MACE-MPA-0 (machine-learned potential) gives a (1 0 0) slab of Al$_2$Cd [No. 71] (4.3 Å slab) a surface energy of 0.75 J/m2.
rigid-ion Morse (force field) gives a (0 0 1) slab of Al$_2$Ge$_2$O$_7$ [No. 15] (4.6 Å slab) a surface energy of 2.07 J/m2.
MACE-MPA-0 (machine-learned potential) gives a (11$\bar{2}$0) slab of ErLaO$_3$ [No. 156] (3.8 Å slab) a surface energy of 0.92 J/m2.
LDA gives a (0 1 0) slab of marcasite-type nickel diantimonide (9.5 Å slab) a surface energy of 1.02 J/m2.
PET-MAD-S 1.6 (machine-learned potential) gives the (11-20) surface of Pb4SnSe5 [R-3m] (4.4 Å film) a surface energy of 0.21 J/m2.
EAM (force field) gives a (0 0 1) slab of Al$_2$Cu [No. 12] (18.0 Å slab) a surface energy of 1.11 J/m2.
PBE gives a (0001) slab of AlCoW [No. 151] (10.7 Å slab) (remark: doubtful: it includes the strain energy of another functional's geometry) a surface energy of 1.62 J/m2.
MACE-MPA-0 (machine-learned potential) gives the (11-20) surface of HgZnSSe [P3m1] (8.1 Å film) a surface energy of 0.19 J/m2.
PBEsol gives a (1 0 0) slab of Ag$_2$GeSiTi$_2$ [No. 31] (3.8 Å slab) a surface energy of 1.52 J/m2.
r2SCAN gives a (0 1 0) slab of LaYO$_3$ (lanthanum yttriate) [No. 11] (5.6 Å slab) (remark: doubtful: it includes the strain energy of another functional's geometry) a surface energy of 1.33 J/m2.
LDA predicts that a (0 0 1) slab of Ba$_2$IrO$_4$ [No. 139] (19.6 Å slab) has a surface energy of 0.58 J/m2.
PET-OMat-S (machine-learned potential) gives a (0 0 1) slab of In$_2$O$_6$W [No. 136] (9.6 Å slab) a surface energy of 1.14 J/m2.